We ran r2SCAN on SrIrIn$_4$ (Pmma) and found that its imaginary part of the interband dielectric function averaged over 800–2500 nm is 20.5, its average C$_{abs}$/V of a small sphere in water (λ = 700–1350 nm) is 3.3 μm² per μm³ and its average C$_{abs}$/V of a small sphere in water (λ = 400–700 nm) is 13.0 μm² per μm³.
We ran r2SCAN on Pd$_{16}$B$_3$ (C2/c) and found that its imaginary part of the interband dielectric function averaged over 800–2500 nm is 33.5, its average C$_{abs}$/V of a small sphere in water (λ = 700–1350 nm) is 4.9 μm² per μm³ and its average C$_{abs}$/V of a small sphere in water (λ = 400–700 nm) is 20.1 μm² per μm³.
We ran r2SCAN on Heusler Ni$_2$HfAl (Fm-3m) and found that its imaginary part of the interband dielectric function averaged over 800–2500 nm is 27.8, its average C$_{abs}$/V of a small sphere in water (λ = 700–1350 nm) is 9.6 μm² per μm³ and its average C$_{abs}$/V of a small sphere in water (λ = 400–700 nm) is 14.5 μm² per μm³.
When Zr$_8$C$_3$N$_2$ (C2/m) is calculated with r2SCAN, the imaginary part of the interband dielectric function averaged over 800–2500 nm is 28.3, the average C$_{abs}$/V of a small sphere in water (λ = 700–1350 nm) is 5.59 μm² per μm³ and the average C$_{abs}$/V of a small sphere in water (λ = 400–700 nm) is 18.0 μm² per μm³.
When Pd20Te7 (R-3) is calculated with r2SCAN, the imaginary part of the interband dielectric function averaged over 800–2500 nm is 40.3, the average C$_{abs}$/V of a small sphere in water (λ = 700–1350 nm) is 5.4 μm² per μm³ and the average C$_{abs}$/V of a small sphere in water (λ = 400–700 nm) is 17.7 μm² per μm³.
We ran r2SCAN on BaCu$_4$O$_4$ (P4/nbm) and found that its imaginary part of the interband dielectric function averaged over 800–2500 nm is 5.3, its average C$_{abs}$/V of a small sphere in water (λ = 700–1350 nm) is 8.7 μm² per μm³ and its average C$_{abs}$/V of a small sphere in water (λ = 400–700 nm) is 9.4 μm² per μm³.
When Pr$_3$Pt$_3$Sb$_4$ (I-43d) is calculated with r2SCAN, the imaginary part of the interband dielectric function averaged over 800–2500 nm is 23.5, the average C$_{abs}$/V of a small sphere in water (λ = 700–1350 nm) is 9.0 μm² per μm³ and the average C$_{abs}$/V of a small sphere in water (λ = 400–700 nm) is 9.6 μm² per μm³.
We ran r2SCAN on Ti$_3$SiN$_2$ (P6$_3$/mmc) and found that its imaginary part of the interband dielectric function averaged over 800–2500 nm is 57.5, its average C$_{abs}$/V of a small sphere in water (λ = 700–1350 nm) is 2.7 μm² per μm³ and its average C$_{abs}$/V of a small sphere in water (λ = 400–700 nm) is 19.3 μm² per μm³.
We ran r2SCAN on Zr$_5$Al$_3$N (P6$_3$/mcm) and found that its imaginary part of the interband dielectric function averaged over 800–2500 nm is 33.2, its average C$_{abs}$/V of a small sphere in water (λ = 700–1350 nm) is 4.7 μm² per μm³ and its average C$_{abs}$/V of a small sphere in water (λ = 400–700 nm) is 16.4 μm² per μm³.
When MnCoGa (P3m1) is calculated with r2SCAN, the imaginary part of the interband dielectric function averaged over 800–2500 nm is 28.2, the average C$_{abs}$/V of a small sphere in water (λ = 700–1350 nm) is 4.1 μm² per μm³ and the average C$_{abs}$/V of a small sphere in water (λ = 400–700 nm) is 11.1 μm² per μm³.
We ran r2SCAN on HfW$_3$N$_4$ (Pm-3m) and found that its imaginary part of the interband dielectric function averaged over 800–2500 nm is 66.7, its average C$_{abs}$/V of a small sphere in water (λ = 700–1350 nm) is 0.9 μm² per μm³ and its average C$_{abs}$/V of a small sphere in water (λ = 400–700 nm) is 18.3 μm² per μm³.
We ran r2SCAN on HfNi$_{12}$Zn$_3$ (P4/mmm) and found that its imaginary part of the interband dielectric function averaged over 800–2500 nm is 54.6, its average C$_{abs}$/V of a small sphere in water (λ = 700–1350 nm) is 3.4 μm² per μm³ and its average C$_{abs}$/V of a small sphere in water (λ = 400–700 nm) is 16.1 μm² per μm³.
When Ag$_3$BiSe$_4$ (C2/m) is calculated with r2SCAN+rVV10, the imaginary part of the interband dielectric function averaged over 800–2500 nm is 18.4, the average C$_{abs}$/V of a small sphere in water (λ = 700–1350 nm) is 8.6 μm² per μm³ and the average C$_{abs}$/V of a small sphere in water (λ = 400–700 nm) is 12.8 μm² per μm³.
We ran r2SCAN on Zr$_4$N$_3$ (C2/m) and found that its imaginary part of the interband dielectric function averaged over 800–2500 nm is 34.4, its average C$_{abs}$/V of a small sphere in water (λ = 700–1350 nm) is 4.9 μm² per μm³ and its average C$_{abs}$/V of a small sphere in water (λ = 400–700 nm) is 16.3 μm² per μm³.
When TiSnSb (Fddd) is calculated with r2SCAN, the imaginary part of the interband dielectric function averaged over 800–2500 nm is 38.0, the average C$_{abs}$/V of a small sphere in water (λ = 700–1350 nm) is 4.4 μm² per μm³ and the average C$_{abs}$/V of a small sphere in water (λ = 400–700 nm) is 10.3 μm² per μm³.
When CaPdIn (Pnma) is calculated with r2SCAN, the imaginary part of the interband dielectric function averaged over 800–2500 nm is 34.5, the average C$_{abs}$/V of a small sphere in water (λ = 700–1350 nm) is 5.9 μm² per μm³ and the average C$_{abs}$/V of a small sphere in water (λ = 400–700 nm) is 24.8 μm² per μm³.
When TmIr3Ge7 (R-3c) (wavelength: 920, thickness: 10) is calculated with r2SCAN, the imaginary part of the interband dielectric function averaged over 800–2500 nm is 15.6.
When Pd3C (R-3c) is calculated with r2SCAN, the imaginary part of the interband dielectric function averaged over 800–2500 nm is 36.1, the average C$_{abs}$/V of a small sphere in water (λ = 700–1350 nm) is 6.2 μm² per μm³ and the average C$_{abs}$/V of a small sphere in water (λ = 400–700 nm) is 17.0 μm² per μm³.
When V2Mn3Ga (Cmmm) is calculated with r2SCAN, the imaginary part of the interband dielectric function averaged over 800–2500 nm is 22.6, the average C$_{abs}$/V of a small sphere in water (λ = 700–1350 nm) is 5.0 μm² per μm³ and the average C$_{abs}$/V of a small sphere in water (λ = 400–700 nm) is 10.5 μm² per μm³.
When ScRh$_6$P$_4$ (P-6) is calculated with r2SCAN, the imaginary part of the interband dielectric function averaged over 800–2500 nm is 26.8, the average C$_{abs}$/V of a small sphere in water (λ = 700–1350 nm) is 4.3 μm² per μm³ and the average C$_{abs}$/V of a small sphere in water (λ = 400–700 nm) is 10.9 μm² per μm³.
When Nb$_4$SiC$_2$ (Cmcm) is calculated with r2SCAN, the imaginary part of the interband dielectric function averaged over 800–2500 nm is 47.8, the average C$_{abs}$/V of a small sphere in water (λ = 700–1350 nm) is 4.1 μm² per μm³ and the average C$_{abs}$/V of a small sphere in water (λ = 400–700 nm) is 13.4 μm² per μm³.
When Ti2ZnN (Cmcm) is calculated with r2SCAN, the imaginary part of the interband dielectric function averaged over 800–2500 nm is 34.2, the average C$_{abs}$/V of a small sphere in water (λ = 700–1350 nm) is 5.0 μm² per μm³ and the average C$_{abs}$/V of a small sphere in water (λ = 400–700 nm) is 15.7 μm² per μm³.
When Ti2NbSn (Fm-3m) is calculated with r2SCAN, the imaginary part of the interband dielectric function averaged over 800–2500 nm is 34.3, the average C$_{abs}$/V of a small sphere in water (λ = 700–1350 nm) is 4.4 μm² per μm³ and the average C$_{abs}$/V of a small sphere in water (λ = 400–700 nm) is 12.5 μm² per μm³.
We ran r2SCAN on HoTaC$_2$ (R-3m) and found that its imaginary part of the interband dielectric function averaged over 800–2500 nm is 27.0, its average C$_{abs}$/V of a small sphere in water (λ = 700–1350 nm) is 6.26 μm² per μm³ and its average C$_{abs}$/V of a small sphere in water (λ = 400–700 nm) is 17.6 μm² per μm³.
We ran r2SCAN on Pd5Te6 (C2/m) and found that its imaginary part of the interband dielectric function averaged over 800–2500 nm is 57.5, its average C$_{abs}$/V of a small sphere in water (λ = 700–1350 nm) is 2.4 μm² per μm³ and its average C$_{abs}$/V of a small sphere in water (λ = 400–700 nm) is 33.0 μm² per μm³.
We ran r2SCAN on CrB-type VB and found that its imaginary part of the interband dielectric function averaged over 800–2500 nm is 40.6, its average C$_{abs}$/V of a small sphere in water (λ = 700–1350 nm) is 4.5 μm² per μm³ and its average C$_{abs}$/V of a small sphere in water (λ = 400–700 nm) is 12.5 μm² per μm³.
We ran r2SCAN on YMg$_{12}$ (I4/mmm) and found that its imaginary part of the interband dielectric function averaged over 800–2500 nm is 62.9, its average C$_{abs}$/V of a small sphere in water (λ = 700–1350 nm) is 2.5 μm² per μm³ and its average C$_{abs}$/V of a small sphere in water (λ = 400–700 nm) is 8.4 μm² per μm³.
When Pt$_5$HgP (P4/mmm) is calculated with r2SCAN, the imaginary part of the interband dielectric function averaged over 800–2500 nm is 46.4, the average C$_{abs}$/V of a small sphere in water (λ = 700–1350 nm) is 4.3 μm² per μm³ and the average C$_{abs}$/V of a small sphere in water (λ = 400–700 nm) is 14.8 μm² per μm³.
When Fe$_9$Co$_7$ (Pm-3m) is calculated with r2SCAN, the imaginary part of the interband dielectric function averaged over 800–2500 nm is 20.2, the average C$_{abs}$/V of a small sphere in water (λ = 700–1350 nm) is 5.9 μm² per μm³ and the average C$_{abs}$/V of a small sphere in water (λ = 400–700 nm) is 13.4 μm² per μm³.
We ran r2SCAN on ThCu$_2$Si$_2$ (I4/mmm) and found that its imaginary part of the interband dielectric function averaged over 800–2500 nm is 27.7, its average C$_{abs}$/V of a small sphere in water (λ = 700–1350 nm) is 5.5 μm² per μm³ and its average C$_{abs}$/V of a small sphere in water (λ = 400–700 nm) is 11.3 μm² per μm³.
When TaW (Imma) is calculated with r2SCAN, the imaginary part of the interband dielectric function averaged over 800–2500 nm is 33.4, the average C$_{abs}$/V of a small sphere in water (λ = 700–1350 nm) is 4.4 μm² per μm³ and the average C$_{abs}$/V of a small sphere in water (λ = 400–700 nm) is 12.4 μm² per μm³.
When La2YIr (Pnma) is calculated with r2SCAN, the imaginary part of the interband dielectric function averaged over 800–2500 nm is 47.8, the average C$_{abs}$/V of a small sphere in water (λ = 700–1350 nm) is 5.2 μm² per μm³ and the average C$_{abs}$/V of a small sphere in water (λ = 400–700 nm) is 18.9 μm² per μm³.